Computed values

[r²SCAN+rVV10] magnesium- and molybdenum-codoped wurtzite AlN, with 6.25% and 2.08% of cation sites occupied, respectively, σ = 0, Al44Mg3MoN48 SQS (one configuration), homogeneous P reversal, wurtzite → h-BN-like → inverted wurtzite (remark: this method missed its lab check; real films switch at far lower fields): forward-switching intrinsic Ec, from the steepest gradient of the energy–polarization path = 25.4 MV/cm, backward intrinsic coercive field (maximum-slope estimate from the switching path) = 26.6 MV/cm
[r²SCAN+rVV10//rev-vdW-DF2] Mo((CH3)3CN)2(N(CH3)2)2 adsorbed on Si-terminated tetragonal MoSi2(112) precovered with 19.4 Mo per nm², A = 1.65 nm² (remark: the same calculation in rev-vdW-DF2 missed its lab check on clean surfaces; an adsorbed state may be short-lived): ΔE_ads (negative for stable adsorption) = -6.93 eV, change in adsorbate binding energy from the clean surface (positive = weakened, negative = strengthened) = -3.46 eV
[r²SCAN + one-dimensional multiphonon theory with HSE06 coupling] 4H-silicon carbide [P63mc], V_Si–H_i pair, at a hexagonal (h) Si lattice site, total spin moment 1 μB in the 0 charge state and 2 μB in the -1 charge state (remark: may be a broken-symmetry spin state; the spin is unsure; other routes probably dominate; such values missed their lab check badly, and real capture can be far faster): electron capture cross-section σn at 300 K via direct multiphonon emission, defect charge q = 0 before capture = 6.7e-24 cm², direct MPE hole capture cross section at 300 K (initial charge -1) = 1.6e-17 cm²
[HSE06 on r²SCAN geometries] non-crystalline In-Zn oxide of metal composition In:Zn = 1:2, O atom (bonded to 3 In and 1 Zn at 1.99 to 2.43 Å), quenched sample no. 7, free of defects (remark: such values missed their lab check; a learned potential made the glass): C_Q (e²qQ/h) of ¹⁷O = 3.26 MHz
[r2SCAN meta-GGA] non-crystalline Ga-Zn oxide of metal composition Ga:Zn = 1:1, Zn atom (bonded to 4 O; 3.82 Å from the defect) at an O vacancy holding one H (charge -1; as H on metal; the missing O was bonded to 2 Ga and 1 Zn; nearest metals Zn at 1.7 Å, Ga at 1.7 Å, Ga at 2.1 Å, Zn at 3.4 Å and Ga at 3.5 Å) (remark: not checked against measurements; a learned potential made the glass; metals trap two of the electrons; without the cell's charged background, about 0.2 eV higher per unit of positive charge; with the core hole its sign may differ): Zn 1s XPS binding energy shift (initial-state approximation) referenced to the mean of all Zn sites in the defect-free film = 0.10 eV, Zn 1s BE shift (initial state only, same atom, defective minus pristine) = -0.30 eV
[HSE06 ΔSCF on r²SCAN+rVV10 geometries] bare β-Si3N4 (0001) surface, F atom (bonded to C, and to Si of the surface) of intact adsorbed CF4, adsorbate coverage of 0.67 per nm² (remark: not checked against measurements; the surface is metastable, as it has a lower form; at best metastable, as a reacted form is lower): ΔBE(F 1s) vs. F bonded to C in CF4(g) = -0.34 eV
[r²SCAN+rVV10] OH/H-terminated Ge(100)-(2×1), one of each per dimer, with all OH groups on the same side of the dimer row, reaction O-H* + InMe3 → O-InMe2* + CH4 (first ligand exchange), surface supercell of 1.28 nm²: d(H–C) at the TS (bond formed) = 1.54 Å, d(In–O) at the TS (bond formed) = 2.29 Å, transition-state interatomic distance of the O–H bond broken in the reaction = 1.12 Å, transition-state interatomic distance of the In–C bond broken in the reaction = 2.47 Å, lower bound on ν_imag at the transition state = 674 cm⁻¹
[DD-PBE0 on HSE06 geometries] Si (silicon), B_Si–Te_Si pair, charge 0, spin 1/2, about Cs symmetry, nucleus: Te with 1 B at 2.40 Å and 3 Si at 2.64 to 2.66 Å, part of the defect, 2.66 Å from the atom with the most spin (remark: the cell is far too small for this state; sensitive to the k-mesh; the isotropic part lacks core polarization): isotropic hyperfine constant a_iso of tellurium-125 = -2833 MHz, anisotropic ¹²⁵Te hyperfine constant b (A∥ = a + 2b) = -7.02 MHz
[LAK on r²SCAN geometries] amorphous In-Ga oxide (In:Ga = 1:1), In atom (bonded to 5 O; 2.78 Å from the defect) at interstitial H (charge +1; as a hydroxyl; nearest metals Ga at 2.4 Å, Ga at 2.7 Å, In at 2.8 Å, In at 2.8 Å and In at 2.8 Å) (remark: such values missed their lab check, which had only other elements; a learned potential made the glass): ¹¹⁵In nuclear quadrupole coupling constant (C_Q) = 171 MHz
[RPBE on r²SCAN geometries] IrAl [Pm-3m], Zn_Ir (remark: not checked against measurements): solution energy of Zn relative to bulk Zn and bulk Ir = 1.90 eV
[optB88-vdW//rev-vdW-DF2] the reaction AlCl* → Al* + Cl* on Al/Ru-terminated RuAl(110) (remark: the same calculation in rev-vdW-DF2 missed its lab check): forward activation barrier from the adsorbed reactant = 0.66 eV, TS energy vs. gas-phase reactant = -2.29 eV
[r²SCAN+rVV10//rev-vdW-DF2] reaction Ru(Me-amd)2(CO)2* → Ru(Me-amd)2(CO)* + CO* on Ru(0001) precovered with 4.4 C2H5 per nm², 1.59 nm² cell, Me-amd: N,N'-dimethylacetamidinate (remark: the same calculation in rev-vdW-DF2 missed its lab check on clean surfaces' barriers; the layer rearranges into a higher form than its reference, and a lower one may exist; the barrier may be too high, as the path starts above the reactants' lowest state; the search may have missed a lower arrangement of the layer): forward activation barrier from the adsorbed reactant = 0.59 eV
[r2SCAN meta-GGA] 2H-tungsten disulfide [P63/mmc], H_i, spin state with total moment 1 μB for defect charge 0 and 0 μB for defect charge -1: total mass-weighted distortion ΔQ (0/-1) = 1.19 amu^½ Å, maximum displacement of any atom between the q = 0 and q = -1 geometries = 0.20 Å
[HSE06 ΔSCF] Si4O5N2/Si(001), Si atom (bonded to 1 H at 1.47 Å, 1 N at 1.71 Å and 2 Si at 2.33 to 2.35 Å; bonded to the added H; 1.2 Å into the Si from the interface) at interstitial H (charge -1; 0.1 Å into the amorphous Si4O5N2 from the interface) in a stack (remark: atoms' shifts narrowly missed their lab check; one small model of the interface; the frozen core made Si's shifts 12% too large in test molecules): defect-induced shift in the Si 2p binding energy of the same atom = -1.38 eV
[r2SCAN meta-GGA] diamond (Fd-3m) with Al_C defects at a concentration of 5.5×10²¹ cm⁻³ (site fraction 3.12%), periodic charge-neutral doping, pristine r2SCAN lattice constants, SOC not included (remark: not checked against measurements; its carriers are neither clearly free nor bound): CBM energy of the doped crystal relative to the pristine CBM, after alignment at the host cores = 0.193 eV, CBM spectral weight = 88 %, Al contribution to the conduction band minimum = 5.1 %
[transition-state theory on rev-vdW-DF2 on r²SCAN+rVV10 geometries] amorphous In2O3, one He atom (remark: not checked against measurements; a learned potential made the glass; uncertain by an order of magnitude or more; a real film may be far more permeable; in some cells a lower path may be missing): dilute-gas permeability at 25 °C (log10 of the value in mol/(m s Pa), median of 5 cells) = -46.9, dilute-gas permeability at 200 °C (log10 of the value in mol/(m s Pa), median of 5 cells) = -34.6, dilute-gas permeability at 400 °C (log10 of the value in mol/(m s Pa), median of 5 cells) = -28.4
[r²SCAN on HSE06 geometries] hexagonal lanthanum oxide, Ge_La–Ge_La pair, charge +1, spin 1/2, about C1 symmetry, nucleus: La with 7 O at 2.31 to 3.03 Å, 4.89 Å from the atom with the most spin (remark: this charge is never the stable one; the isotropic part lacks core polarization): isotropic hyperfine constant a_iso of ¹³⁹La = 15.6 MHz, anisotropic ¹³⁹La hyperfine coupling constant b (A∥ = a + 2b) = 2.70 MHz
[HSE06 (partly with r²SCAN force constants) + T-matrix and Boltzmann transport] ZnO (zinc oxide), Cr_Zn, orientation-averaged, defect charge +2, spin moment 2 μB, concentration 1·10²⁰ cm⁻³, neglecting scattering by free electrons and holes (remark: the same calculation in r2SCAN missed its lab check on dopants that give free carriers; the defect's scattering is probably a little low; leaves out scattering by the defect's spin or reorientation): lattice thermal conductivity κL at 300 K including only the force-constant perturbation of the defect = 40.5 W/m·K
[optB88-vdW//rev-vdW-DF2] adsorbed Ta(CH3O)5 on ε-TaN(10-11) (N termination) (remark: the same calculation in rev-vdW-DF2 missed its lab check on binding energies; some starts fell apart, so it may be short-lived): adsorption Gibbs free energy ΔG_ads(T, p) at T = 200 °C and p = 10 Pa, harmonic approximation = -2.98 eV, adsorption Gibbs free energy ΔG_ads(T, p) at T = 300 °C and p = 10 Pa, harmonic approximation = -2.61 eV, adsorption Gibbs free energy ΔG_ads(T, p) at T = 400 °C and p = 10 Pa, harmonic approximation = -2.24 eV
[PBEsol on HSE06 geometries] HfZrO4 (HZO) [Pc], W_Hf–V_O pair, polar orthorhombic phase, Hf and Zr in alternate (001) planes, charge 0, spin 1, on the O site with 2 Hf and 2 Zr at a mean 2.19 Å, about C1 symmetry, nucleus: Zr with 7 O at 2.04 to 2.29 Å, 3.46 Å from the atom with the most spin: Voronoi atomic spin population ρ = 0.011 electrons
[r²SCAN+rVV10] fluorinated α-Al2O3(0001) with 5.1 terminal and 5.1 bridging F per nm², etch step *AlF2 + HCl(g) → *AlF2-Cl + H (on 1 O) (HCl splitting its H-Cl bond), in-plane cell area of 1.37 nm² (remark: not checked against measurements): E_ads = E(surface + reactant) − E(surface) − E(reactant) = -0.46 eV, energy change on forming the product from the separated reactants = -0.35 eV
[r2SCAN meta-GGA] AlN (aluminum nitride), O_N–Y_Al pair, defect charge of +1 (remark: such values missed their lab check, which had only other elements): initial-state EB(defective) − EB(pristine) for Al 2p, averaged over 3 atoms 2.4 Å from the defect center = 1.03 eV, Al 2p binding energy shift relative to defect-free bulk in the initial-state approximation (single atom 3.4 Å from the defect centre) = 0.41 eV, Al 2p binding energy shift relative to defect-free bulk in the initial-state approximation (single atom 4.7 Å from the defect centre) = 0.71 eV
[r²SCAN with a full core hole] non-crystalline In-Ga oxide of metal composition In:Ga = 1:5, O atom (neighbours Ga at 1.81 Å (which has 4 O), Ga at 1.92 Å (3 O), In at 2.12 Å (5 O); 2.17 Å from the defect) at an O vacancy (charge 0; the missing O was bonded to 4 Ga; nearest metals Ga at 1.3 Å, Ga at 1.6 Å, Ga at 2.3 Å, Ga at 2.3 Å and Ga at 3.4 Å), 1 eV line broadening, absolute energy scale set by the measured peak of ZnO (remark: such values missed their lab check; a learned potential made the glass): O K-edge absorption onset at a cross section of 0.25 Mb = 531.85 eV, center of gravity of the O K-edge absorption from 528 to 548 eV = 538.35 eV, E_peak (O K-edge XAS, peak 1 of 4) = 535.1 eV, energy of the 2nd of 4 peaks in the O K-edge XANES = 537.3 eV, photon energy at the 3rd of 4 O K-edge absorption maxima = 544.6 eV, energy of the 4th of 4 peaks in the oxygen K-edge X-ray absorption spectrum = 546.7 eV
[ωB97M-V//r²SCAN+rVV10] SnF4(001) facet, reaction Sn* + 4 F* + 3 HNMe2(g) → Sn vacancy + SnF(NMe2)3(g) + 3 HF(g) at a top Sn atom (originally bonded to 6 F), cell area 1.65 nm² (remark: r2SCAN+rVV10 missed its lab check on which materials etch): energy of the overall reaction per atom removed = 5.69 eV